Simulation summary

With r2SCAN meta-GGA, we obtain for CrV5 (100) in Cmmm, No. 65 (10.4 Å film) a density of states within about 0.2 eV of the Fermi energy of 1.410 states/eV per atom. Calculations on Pb substituting for In in InFeF3 in Pm-3m (1 in 8) with r2SCAN+rVV10 (remark: doubtful: the cells may be in different spin or electronic states, so their differences needn't come from the stated change) yield a substitutional energy of -0.01 eV.